DFT results

ZnSb2 in P21/c, (001) surface, 8.6 Å film by HSE06 hybrid DFT => IP 4.83 eV
BaMnS2O8 in P321, neutral Mn interstitial, 36-atom cell by r²SCAN-L => M_tot per cell 18 μ_B, largest local magnetic moment (spin contribution) 4.305 μ_B
InGa2Al3P6 in P3m1, no. 156, neutral Ga-on-P antisite defect (next to 4 Ga), 48-atom supercell, referenced to the pure elements by WC (remark: doubtful: it includes the strain energy of another functional's geometry) => defect formation enthalpy ΔHf 2.12 eV
Ba2CuZn in R3m, no. 160 by HSE06 hybrid DFT => density of states N(E) averaged over approximately EF ± 0.2 eV 0.725 states/eV per atom, average electron speed at the Fermi level 4.673 10⁵ m/s
rutile VO2 in P42/mnm, P substituting for O, 1 in 16 by HSE06 hybrid DFT => density of states N(E) averaged over approximately EF ± 0.4 eV 0.020 states/eV per atom, near-EF spin polarization 65.40 %, M_tot per cell 7 μ_B, largest local magnetic moment (spin contribution) 1.179 μ_B
Sc6WSb2 in P31m, no. 157, Y-for-Sc substitution (11-fold site), on 1 of 18 sublattice sites by HSE06 hybrid DFT => theoretical E_LUMO − E_HOMO 0.095 eV
In3GaAl4N8 in P3m1, neutral N vacancy (site 7 of 8), 48-atom cell by r2SCAN meta-GGA => mean radial shift ⟨Δr⟩ of the defect's first neighbours (negative if inward) 0.040 Å, max. displacement of host atoms 0.611 Å
TlNi3O6 in C2/m, no. 12 by r2SCAN meta-GGA => bulk modulus K 69 GPa